First-principles data

Q: What does LDA give for L12 FePd₃ (space group Pm-3m)?
A: The net magnetic moment μ is 1.06 Bohr magnetons per atom.
Measurements on it find a saturation moment per atom of 1 μB (Cu3Au type, approximate value).

Task: estimate the SOGGA11 result for FeBr4 (space group I-42m).
Answer: calculated VBM–CBM gap 0.00 eV

Q: What does PBEsol give for Cu₅Co₇ (space group P3m1) (with the lattice vectors of Ru₅Co₇)?
A: The electronic DOS in a window of about ±0.4 eV centered on the Fermi energy is 0.922 states/eV per atom, the degree of spin polarisation around E_F is -62.24 % and the max. atomic spin moment m_s is 1.804 μ_B.

Q: What does PBEsol give for Co₈Al (space group I4/mmm) (ferromagnetic configuration)?
A: The V/N is 10.6 A^3/atom.

Task: estimate the PBEsol result for chalcopyrite MgSiP₂ (ε_[100] = -0.5%, uniaxial).
Answer: photon energy at which the absorption coefficient reaches 10 μm⁻¹ 2.650 eV, reflectance at 589 nm 32.73 %, n(589 nm) 3.674, optical constant k at λ = 589 nm 0.048, n(193 nm) 1.476 and optical constant k at λ = 193 nm 2.604

Q: What does WC give for Cs₂TiWN₄ (space group I-4)?
A: The electron effective mass is 0.44 m₀.

Q: What does HISS give for SrPbPBr (space group Pmm2)?
A: The calculated VBM–CBM gap is 0.90 eV.

Task: estimate the PBEsol+DMFT result for Y₂Mn₃CoGe₄ (space group P-4m2).
Answer: long-time d-shell moment in the paramagnet (maximum over sites) 3.192 μ_B and instantaneous d-shell moment (maximum over sites) 3.430 μ_B